Computed values

When the reaction Hf(OiPr)4 → C12H27HfO4* + H* (by C-H scission; Hf(OiPr)4 = tetraisopropoxohafnium) on clean Ru(0001) surface (1.57 nm² surface unit cell) is calculated with r²SCAN+rVV10, the partial charge of the reacting Ru atom at the transition state from Bader analysis is 0.03 e, the partial charge of the reacting C atom at the transition state from Bader analysis is 0.40 e and the partial charge of the reacting H atom at the transition state from Bader analysis is -0.03 e.